Simulation summary

Within r2SCAN+rVV10, a substrate-free Hf<sub>0.5</sub>Zr<sub>0.5</sub>O<sub>2</sub> film 3 cation layers thick, cut parallel to the (210) plane of the antipolar Pbca crystal (indexed on a 10.0 × 5.2 × 5.1 Å cell, Hf and Zr in alternate planes, bare) (remark: not checked against measurements) is found to have a bulk energy of the parent phase with respect to monoclinic P21/c bulk of 22.0 meV per cation.
Within rev-vdW-DF2, the reaction Mo(CH2CHCH2)Cp(CO)2* → MoCp(CO)2* + CH2CHCH2* on Mo(110) precovered with 1.7 CH2CHCH2 per nm² (1.75 nm² cell) (remark: this method missed its lab check on clean surfaces' barriers; the clean surface's value is doubtful) is found to have a difference in gas-referenced transition-state energy between the covered and clean surfaces (covered − clean) of 0.48 eV.
Interstitial Ti in monoclinic HfO2 (P21/c) (charge +3, spin 1/2, about C1 symmetry, nucleus: Hf with 7 O at 2.02 to 2.27 Å and 1 Ti at 2.69 Å, 2.69 Å from the atom with the most spin) was studied in HSE06 (remark: hardly checked against measurements for such a metal; the isotropic part lacks core polarization), where its ¹⁷⁷Hf isotropic hyperfine parameter a<sub>iso</sub> equals -4.80 MHz and its axial part (A∥ − A<sub>iso</sub>)/2 of the ¹⁷⁷Hf hyperfine tensor equals 2.48 MHz.
Within r2SCAN-D4//ωB97X-D3(BJ), the gas-phase dissociative ionization e⁻ + Mo(NtBu)H → Mo(NtBu) + H⁺ + 2 e⁻ (remark: not checked against measurements; a ground state's spin is unsure) is found to have a thermochemical threshold at 0 K of 16.98 eV.
a single CO molecule on pristine free-standing 2D SiO<sub>2</sub> (hexagonal bilayer) was studied in transition-state theory on r2SCAN+rVV10 (remark: not checked against measurements; rough, by a factor of ten or more; no tunnelling), where its log10 of the through-sheet barrier-crossing rate (s⁻¹ per pore, from the gas phase at 1 bar, 25 °C) equals -7.0, its base-10 logarithm of the per-pore translocation prefactor in s⁻¹ from the gas phase at 1 bar and 25 °C equals 3.8, its log10 of the through-sheet barrier-crossing rate (s⁻¹ per pore, from the gas phase at 1 bar, 400 °C) equals -0.4 and its base-10 logarithm of the per-pore translocation prefactor in s⁻¹ from the gas phase at 1 bar and 400 °C equals 4.4.
Fe<sub>i</sub> in monoclinic gallia (charge +1, 3 unpaired electrons, no free-carrier scattering, averaged over directions) was studied in r2SCAN + T-matrix and Boltzmann transport (remark: this method missed its lab check on dopants that give free carriers; the defect's scattering is probably a little low; leaves out scattering by the defect's spin or reorientation; rough, as an atom is too loosely held to be harmonic), where its lattice thermal conductivity at 300 K for a defect concentration of 1 × 10¹⁷ cm⁻³ equals 18.7 W/m·K, its phonon heat conductivity for 1 × 10¹⁸ defects per cubic centimetre at 300 K equals 18.6 W/m·K, its lattice thermal conductivity (LTC) with 1 × 10^19 defects/cm^3 at T = 300 K equals 17.8 W/m·K, its lattice heat conductivity for 1 × 10²⁰ defects per cubic centimetre at 300 K equals 14.1 W/m·K and its lattice thermal conductivity at 300 K for a defect concentration of 1 × 10²¹ cm⁻³ equals 6.73 W/m·K.
the thermal ALD process for NbSi<sub>2</sub> with Nb(CH<sub>3</sub>)<sub>3</sub>Cl<sub>2</sub> as the first precursor and SiH<sub>2</sub>I<sub>2</sub> as the second reactant on Si-terminated NbSi<sub>2</sub>(10-12) (doses: 10 Pa for 2 s then 100 Pa for 10 s, with 5 s purges) was studied in a mean-field microkinetic model on optB88-vdW//rev-vdW-DF2 (worse than guessing on published processes) (remark: this model missed its lab check; the model has no sink for the precursor's carbon, so any that stays limits growth; no sign that the precursor is stable; some by-products' volatility is assumed; saturation is unsure, as dense layers rebuild the surface), where its high-temperature end of the ALD window for a scan from 50 to 400 °C equals 350 °C.
the gas-phase reaction WBr4 → WBr3 + Br was studied in a collision-limit estimate on CCSD(T)//PBE0-D3(BJ) with Lindemann falloff (remark: not checked against measurements), where its log10 of the upper limit to the rate constant in s⁻¹ at 300 °C in 100 Pa of N<sub>2</sub> equals -11.9.